Simulation summary

Zr$_{2}$TiCo$_{4}$As$_{4}$ (space group Pm) was studied in r²SCAN, where its largest spin moment within a sphere equals 1.16 μB. Within r²SCAN, Ti3PdN (space group Cmcm) is found to have a formation energy of -1.1 eV/atom. K$_{2}$BO$_{2}$(OH) (space group Pnma) was studied in r²SCAN, where its field gradient Vzz (H) equals 2.35 ×10²¹ V/m², its field gradient's asymmetry (H) equals 0.05, its quadrupole coupling size (H) equals 0.162 MHz, its highest NQR line (H) equals 0.124 MHz, its field gradient Vzz (B) equals 2.51 ×10²¹ V/m² and its field gradient's asymmetry (B) equals 0.68. Within r²SCAN, Ti$_{2}$W$_{2}$C$_{3}$ (space group C2/m) is found to have a reflectance (450 nm) of 48 %, a reflectance (550 nm) of 51 %, a reflectance (633 nm) of 52 % and a reflectance (650 nm) of 53 %. Within r²SCAN+U shifted to the HSE06 gap, La$_{2}$MnSnO$_{6}$ (space group R-3) is found to have an onset of direct absorption at 1 per μm of 3.97 eV, a calculated onset above band gap of 0.51 eV, an onset of direct absorption at 10 per μm of 4.38 eV, a direct absorption at 589 nm of 0.00 per μm and an efficiency of an ideal solar cell 0.5 μm thick by direct absorption of 0.3 %. Within r²SCAN+U, CeGa$_{3}$(BO$_{3}$)$_{4}$ (space group R32) is found to have an electron mass (in the ab plane) of 46 m_e. Within r²SCAN+rVV10, C14H8Cl3N3O5Pb (space group P-1) is found to have an energy above hull of 399 meV/atom, a cohesive energy of 5.02 eV/atom, a density of 2.52 g/cm³ and a formation energy with spin-orbit coupling of -0.236 eV/atom. Ba$_{2}$Pd$_{5}$Zn$_{12}$ (space group R-3m) was studied in r²SCAN, where its plasma frequency equals 3.70 eV, its rms Fermi velocity equals 4.80 ×10⁵ m/s, its resistivity times mean free path equals 18.4 ×10⁻¹⁶ Ω m², its lowest plasma frequency equals 3.24 eV, its highest plasma frequency equals 4.47 eV and its resistivity times mean free path along best axis equals 13.0 ×10⁻¹⁶ Ω m². ScZr$_{2}$Pd (space group I4/mmm) was studied in r²SCAN, where its colour CIELAB (L*) equals 81, its colour CIELAB (a*) equals 1, its colour CIELAB (b*) equals 5 and its colour CIELAB (C*) equals 6. Within r²SCAN, Y$_{2}$PtSn (space group P2$_{1}$/m) is found to have an absorption of a small sphere in water (400 to 700 nm) of 22 μm²/μm³ and an absorption of a small sphere in water (700 to 1350 nm) of 5.1 μm²/μm³. Within r²SCAN, CrFe3Rh6 (space group P21/m) is found to have a net magnetic moment of 1.0 μB/atom. Within r²SCAN, BaIn$_{2}$O$_{4}$ (space group P2$_{1}$/m) is found to have a bulk over shear modulus of 2.57, a longitudinal sound speed of 5.08 km/s, a transverse sound speed of 2.57 km/s, a mean sound speed of 2.88 km/s, a Debye temperature of 342 K and a minimum lattice thermal conductivity of 0.91 W/(m K).